The neutral Nb_{Ta} defect in K₃Ta₂NbO₉ (#123) (30-atom supercell, elemental reference states) was studied in DFT-PBEsol, where its formation energy E_f equals 0.70 eV.

Within PET-OMAD-S (machine-learned potential), the neutral V_{Ga} defect in InGaTe₂ (#123) (32-atom supercell, elemental reference states) is found to have a formation energy E_f of 0.59 eV.